DFT results

ωB97X-D3(BJ) run on gaseous Sb(CF3)3⁻, doublet, anion of: tris(trifluoromethyl)antimony finished: zero-point energy = 1.062 eV
HISS run on single N-for-O substitution in an amorphous oxide with cation composition In:Ga:Zn = 2:1:1, O site with O–In bonds of 2.02, 2.06 and 2.12 Å before defect formation, εF at the CBM, μ = ½E(N2) and ½E(O2) (remark: a learned potential made the glass; not checked against measurements, and a related check on crystals missed; one site in one model) finished: formation energy (charge +1) = 5.75 eV, formation energy (charge -1) = 4.02 eV
r²SCAN run on sapphire (Al2O3), F-H pair (F_O–H_i), charge -2, C1 symmetry, atom: the defect's F, with 2 Al as neighbours finished: bond angle Al-F-Al = 119 degrees
harmonic transition-state theory on RPBE//rev-vdW-DF2 run on SiH3(ads) → SiH2(ads) + H(ads) on Si-terminated Mo3Si(110) finished: log10 of the forward rate constant in s⁻¹ (200 °C) = 11.3, log10 of the forward rate constant in s⁻¹ (300 °C) = 11.6, log10 of the forward rate constant in s⁻¹ (400 °C) = 11.9
rev-vdW-DF2 run on SiHN(C(CH3)(NCH(CH3)2))(CH(CH3)2) adsorbed on Ni-terminated δ-Ni2Si(100) (axes b < a < c) (remark: this method missed its lab check) finished: formation energy (against CH4(g), NH3(g), SiH4(g) and H2(g)) = 3.93 eV
LAK on r²SCAN geometries run on amorphous multicomponent oxide with In, Ga and Zn cations in a mole ratio of 3:2:1, O atom (bonded to 3 In and 1 Ga; 3.43 Å from the defect) at interstitial H (charge +1; as a hydroxyl; nearest metals Zn at 2.4 Å, Ga at 2.5 Å, In at 2.6 Å, In at 2.9 Å and Ga at 3.0 Å) (remark: such values missed their lab check; a learned potential made the glass) finished: quadrupole coupling C_Q of ¹⁷O = -2.32 MHz
transition-state theory on HSE06-D3(BJ)//r²SCAN+rVV10 run on amorphous WO3, OH coverage 4.1 nm⁻² (native WOx model), MoO2Cl2 adsorbed on a full inhibitor layer of ethanol (bound by EtOH + OH* → C2H5O* + H2O; 3.4 per nm²), less one molecule per cell,, 10 Pa gas pressure, 1.46 nm² cell (remark: not checked against measurements; one patch of a glass that a learned potential made; with estimated vibrations) finished: log10 of the equilibrium fractional coverage by the intact molecule, ignoring reactions (400 °C) = -7.6
RPBE//rev-vdW-DF2 run on the reaction Rh(cod)(Cp)* → Rh(cod)* + (Cp)* on Rh(111) precovered with 10.2 H per nm², 1.57 nm² cell, cod: 1,5-cyclooctadiene (remark: any barrier to entering the layer is left out; the saddle is mainly another motion than the bond's breaking) finished: energy of the transition state relative to the gas-phase reactant = 1.22 eV
transition-state theory on optB88-vdW//r²SCAN+rVV10 (no better than guessing on published processes) run on bare TiN(100) versus amorphous SiO2 with 4.1 OH per nm², initial uptake of (2,4-dimethylpentadienyl)(ethylcyclopentadienyl)ruthenium after the inhibitor butanethiol (100 Pa; a full layer wherever it stays), at 10 Pa precursor (remark: r2SCAN+rVV10 missed its lab check on sticking probabilities; first steps on ideal surfaces, not a film's selectivity; one patch of a glass that a learned potential made; the limits are for a further step that takes 1 s or no time; the slab has a lower form; this approach missed its lab check on selectivity; uptake on SiO2 is rough; uptake on TiN(100) is rough) finished: lower limit of log10 of the uptake rate on TiN(100) over that on SiO2 (150 °C) = -90.4, upper limit of log10 of the uptake rate on TiN(100) over that on SiO2 (150 °C) = -86.2
r²SCAN run on oxygen interstitial defect in amorphous In-Ga-Zn oxide of metal composition In:Ga:Zn = 5:1:3, charge -2, as an oxide ion, with O bonded to Zn at 2.09 Å, Ga at 2.10 Å, In at 2.12 Å, In at 2.20 Å (remark: a learned potential made the glass) finished: highest harmonic wavenumber of the defect's atoms, with the host held = 554 cm-1, Bader charge of that O = -1.31 e
LAK on r²SCAN geometries run on amorphous multicomponent oxide with In, Ga and Zn cations in a mole ratio of 1:1:4, Zn atom (neighbours O at 1.94, 1.95 and 1.95 Å; nearest metal Zn at 2.74 Å; 2.08 Å from the defect) at an O vacancy (charge +1; the missing O was bonded to 4 Zn; nearest metals Zn at 2.0 Å, Zn at 2.1 Å, Zn at 2.2 Å, Zn at 3.2 Å and Zn at 3.3 Å) (remark: not checked against measurements; a learned potential made the glass; the isotropic part lacks core polarization; this form is never the stable one in HSE06) finished: isotropic ⁶⁷Zn hyperfine coupling = 162 MHz, principal ⁶⁷Zn hyperfine value (smallest in size) = 151 MHz, principal ⁶⁷Zn hyperfine value (middle in size) = 154 MHz, principal ⁶⁷Zn hyperfine value (largest in size) = 181 MHz
RPBE//rev-vdW-DF2 run on Al(N(CH3)2)2Br adsorbed on Al-terminated Al3Ti(110) (remark: the same calculation in rev-vdW-DF2 missed its lab check) finished: adsorption energy (negative if bound) = -1.32 eV, formation energy (against Al(s), HBr(g), CH4(g), NH3(g) and H2(g)) = 1.88 eV
HISS run on V_O near the SiO2/GaN(1-100) interface, interface 2, 4.3 Å into a-SiO2, site CN = 2 (Si), εF at VBM of GaN, μ set by the O2 molecule (remark: one site in one model; not converged with the cell's size; not checked against measurements) finished: formation energy (charge +2) = 0.25 eV
r²SCAN on r²SCAN+rVV10 geometries run on Ti dopant on the Hf site at the 180° (010) domain wall in orthorhombic Pca2_1 HfO2, unflipped tetragonal distortion, zero polar-layer shift across the wall, q = 0, defect at x = 0, y = 0, z = 0 of the nonpolar parent cell, areal density 1/(53 Å²) on the wall, wall migration with oxygen remaining in the same tetrahedral hole (remark: not checked against measurements) finished: barrier for the wall to step through the defect (easier direction) = 0.228 eV, barrier for the wall to step through the defect (harder direction) = 0.401 eV, highest overall climb for the wall to pass the defect (easier direction) = 0.598 eV, highest overall climb for the wall to pass the defect (harder direction) = 0.599 eV, barrier for the same area of wall without the defect = 0.282 eV
scalar-relativistic Hartree-Fock run on two-atom system of uncharged Ti and Ru in free space, lowest potential curve found, separated-atom asymptote set to zero (remark: not checked against measurements) finished: interaction energy (0.25 Å apart) = 9988.9 eV, interaction energy (0.3 Å apart) = 6652.0 eV, interaction energy (0.35 Å apart) = 4448.7 eV, interaction energy (0.4 Å apart) = 3100.1 eV, interaction energy (0.45 Å apart) = 2231.4 eV, interaction energy (0.5 Å apart) = 1642.0 eV
PBEsol on r²SCAN geometries run on GaAs in F-43m, coherent twin boundary on (111), rotation twin (remark: not checked against measurements) finished: fault energy = 22.6 mJ/m²
r²SCAN+rVV10//rev-vdW-DF2 run on CH2C adsorbed on Ni/Si-terminated NiSi(111) (remark: the same calculation in rev-vdW-DF2 missed its lab check) finished: formation energy (against CH4(g) and H2(g)) = 1.94 eV
scalar-relativistic Hartree-Fock run on two-atom system of uncharged O and Ba in free space, lowest potential curve found, separated-atom asymptote set to zero (remark: not checked against measurements) finished: interaction energy (0.5 Å apart) = 877.4 eV, interaction energy (0.6 Å apart) = 504.9 eV, interaction energy (0.7 Å apart) = 310.7 eV, interaction energy (0.8 Å apart) = 195.2 eV, interaction energy (0.9 Å apart) = 119.3 eV, interaction energy (1 Å apart) = 70.68 eV
rev-vdW-DF2 run on reaction Ti(CH3CH(CH3)O)3(CH3C(CH3)O)* → Ti(CH3CH(CH3)O)3* + CH3C(CH3)O* on Al-terminated γ-TiAl(110) (remark: the barrier may be too low, as DFT didn't follow the whole path) finished: Ti-O distance in the transition state (breaking bond) = 3.89 Å, magnitude of the transition state's imaginary frequency (rigid slab) = 55 cm-1, net Bader charge on the adsorbate in the transition state = -2.73 e, zero-point correction to the forward barrier = -0.03 eV
PBEsol run on perovskite compound KTaO3, (001) layer biaxially strained by -2%, P4mm space group (remark: not checked against measurements) finished: lowest zone-center optical phonon (20-atom cell, no LO-TO splitting) = 86 cm-1, highest zone-center optical phonon (20-atom cell, no LO-TO splitting) = 972 cm-1
r²SCAN run on indium zinc oxide (amorphous, 1 In per 2 Zn), O atom (bonded to 1 In and 3 Zn; 2.33 Å from the defect) at an O vacancy (charge +2; the missing O was bonded to 1 In and 3 Zn; nearest metals Zn at 2.0 Å, Zn at 2.2 Å, In at 2.4 Å, Zn at 2.7 Å and Zn at 3.3 Å) (remark: such values missed their lab check; a learned potential made the glass; includes a lasting rearrangement of the glass) finished: quadrupole coupling C_Q of ¹⁷O = 1.91 MHz, field-gradient asymmetry η = 0.25
r²SCAN+rVV10//rev-vdW-DF2 run on solid Hf(C5H5)2(CH3Se)2 (CH3Se has SMILES C[Se-]), molecular crystal, space group P41212, 4 formula units per primitive cell (remark: the same calculation in rev-vdW-DF2 missed its lab check on differences between like compounds; melting and decomposition are ignored) finished: log10 of the vapor pressure in Pa (25 °C) = -5.9, log10 of the vapor pressure in Pa (150 °C) = 0.5, log10 of the vapor pressure in Pa (200 °C) = 2.1, log10 of the vapor pressure in Pa (250 °C) = 3.3, sublimation temperature at a vapor pressure of 1 Torr = 475 K
harmonic transition-state theory on RPBE//rev-vdW-DF2 run on bond-breaking step MoF6* → MoF5* + F* on hydrogen-precovered molybdenum (321), 10.8 H nm⁻², A = 1.11 nm² (remark: may be too fast, as any rise to the separated fragments isn't counted; further bonds break past the saddle) finished: log10 of the reaction probability per collision from the gas (300 °C, if the layer doesn't block it) = 0.0
r²SCAN ΔSCF on r²SCAN+rVV10 geometries run on bare β-Si3N4(0001), surface N atom (bonded to 2 Si, and to Ga of the adsorbate; 0.4 Å below the adsorbate-free surface's top heavy atom; one of 3 alike) beside reacted GaMe3 (split into Ga (on N) and 3 × CH3 (on Si)), coverage 0.67 per nm² (remark: its lab check passed, but had no case like this; the surface is metastable, as it has a lower form; other products may be lower) finished: core-level N 1s binding energy (from the vacuum level of the adsorbate-free surface, calibrated to one measured line) = 402.60 eV, core-level N 1s binding-energy shift (relative to the substrate's own line) = -0.03 eV, initial-state part of the N 1s shift (relative to the substrate's own line) = 0.21 eV, final-state (screening) part of the N 1s shift (relative to the substrate's own line) = -0.24 eV
B2GP-PLYP-D3(BJ)//ωB97X-D3(BJ) run on gaseous TiCl3(O2CH), name: trichloro(formato)titanium (remark: not checked against measurements) finished: vertical ionization energy = 11.34 eV, adiabatic ionization energy (the cation is rearranged) = 10.70 eV, vertical electron affinity = 2.11 eV, adiabatic electron affinity = 2.65 eV, anion vertical detachment energy = 3.05 eV
ωB97M-V/SMD//B3LYP-D4 run on the aqueous cleavage of the Si-O bond of SiF3-OSi(CH3)3 (a cluster model of a silylated oxide or low-k film) by OH⁻, 3 further explicit waters, etchant at 1 mol/L, associative path (remark: this method missed its lab check) finished: gas-phase electronic part of the Gibbs energy barrier at 25 °C = 85.6 kJ/mol, continuum solvation part of the Gibbs energy barrier at 25 °C = -15.7 kJ/mol, zero-point part of the Gibbs energy barrier at 25 °C = -5.5 kJ/mol, thermal enthalpy part of the Gibbs energy barrier at 25 °C = -7.9 kJ/mol, entropic (-TΔS) part of the Gibbs energy barrier at 25 °C = 18.1 kJ/mol
HSE06-D3(BJ)//r²SCAN+rVV10 with a ωB97M-V cluster correction run on H-covered Si(111) with one adatom bound to each topmost Si, etch step (*Si)Ge(OH)3 + HCl(g) → *SiH + GeCl(OH)3(g) (HCl breaking the last Ge-Si back bond), in-plane cell area of 1.15 nm² (remark: not checked against measurements) finished: adsorption energy before reaction (negative if bound) = -0.37 eV, reaction energy (from the separated reactants to the separated products) = -0.04 eV, reaction energy (from the separated reactants to the adsorbed products, before desorption) = -0.38 eV, desorption energy of the gaseous product = 0.33 eV
CCSD(T)//ωB97X-D3(BJ) run on unimolecular decomposition of PdOBr(g) to PdO(g) and Br(g) (remark: not checked against measurements) finished: bond dissociation energy at 0 K = 2.62 eV
r²SCAN+rVV10 run on Co interstitial inside the layer of free-standing monolayer 2H-WS2 (remark: the same atoms are lower as another defect; not checked against measurements) finished: binding energy of the free neutral atom to the sheet (positive if bound) = -0.80 eV
ωB97M-V//PBE0-D3(BJ) run on gas-phase reaction Zr(N(CH3)2)4 → Zr(N(CH3)2)3(CH3N) + CH3 (remark: not checked against measurements) finished: reaction enthalpy at 298 K = 346.8 kJ/mol
r²SCAN+rVV10//rev-vdW-DF2 run on Al(N(CH3)2)Br2 adsorbed on Al-terminated Al3Ta(110) (remark: the same calculation in rev-vdW-DF2 missed its lab check on binding energies) finished: harmonic free energy of adsorption at 10 Pa (200 °C) = -1.52 eV, harmonic free energy of adsorption at 10 Pa (300 °C) = -1.23 eV, harmonic free energy of adsorption at 10 Pa (400 °C) = -0.94 eV
CCSD(T)//ωB97X-D3(BJ) run on unimolecular decomposition of InH2(NH3)(g) to InH(NH3)(g) and H(g) (remark: not checked against measurements) finished: bond dissociation energy at 0 K = 1.61 eV